Crystal  Symmetry  Functional  E_f [eV/atom]
AgCa2GaS4  Pmn2_1, No. 31  PET-MAD-S 1.6 (machine-learned potential)  -1.4